{"compound": "CdZn7Se8", "space_group": "F-43m", "method": "r2SCAN+rVV10", "total magnetic moment per atom [μB/atom]": 0.0}
{"compound": "intermetallic BaPtSn3", "space_group": "I4mm, #107", "method": "r2SCAN+rVV10", "A({001})/A_total from the Wulff construction [%]": 0.6}
{"compound": "ZrGe2O6", "space_group": "P-31m, #162", "method": "a fit to the RPA's screening (on r2SCAN's bands)", "inverse screening length μ [Å⁻¹]": 1.49}
{"compound": "tantalum telluride TaTe4", "space_group": "P4/ncc, #130", "system": "Be interstitial defect", "method": "r2SCAN+rVV10", "Be binding energy (one added atom) [eV]": -1.08, "change in cell volume induced by one extra beryllium atom [Å^3]": 21.3, "ΔM_tot of the cell on adding one Be atom [μB]": 0.00}
{"compound": "ZnInAsTe", "space_group": "R3m, #160", "method": "HSE06 with spin-orbit coupling where it matters, at 300 K", "HSE06 density-of-states hole mass m_dh [mₑ]": 0.61}
{"compound": "Ag2CdSiTeS3", "space_group": "Cm, #8", "method": "G0W0 with spin-orbit coupling", "calculated bandgap [eV]": 1.7}
{"compound": "cesium silver hafnium selenide CsAgHfSe3", "space_group": "P2_1/m, #11", "method": "r2SCAN+rVV10", "atomic volume [Å3/atom]": 28}
{"compound": "Rh3Bi2S2", "space_group": "C2/m", "method": "r2SCAN+rVV10", "atomic volume [Å3/atom]": 20}
{"compound": "copper indium gallium selenide Cu3In2GaSe6", "space_group": "C2, #5", "method": "r2SCAN with spin-orbit coupling", "r2SCAN spin splitting at the conduction band minimum [meV]": 0.000, "CBM k-linear spin-splitting strength (r2SCAN+SOC) [eV Å]": 0.20, "Rashba-like share of the spin pattern at the bottom of the conduction band (r2SCAN meta-GGA) [%]": 0.00, "single-axis share of the spin texture at the conduction band minimum in r²SCAN [%]": 52, "overall single-axis fraction of the CBM spin texture (r2SCAN) [%]": 52, "valley splitting at the valence band maximum (r2SCAN) [meV]": 0.000}
{"compound": "Sr7YCu8O16", "space_group": "I4/mmm", "method": "r2SCAN+U", "E_f [eV per atom]": -2.1}
{"compound": "NbAs", "space_group": "I41md", "method": "DFT (r2SCAN)", "E_f [eV per atom]": -0.8}
{"compound": "cesium hafnium bromide CsHf2Br9", "space_group": "P2/c, #13", "method": "r2SCAN+rVV10", "total magnetic moment per atom [μB/atom]": 0.0}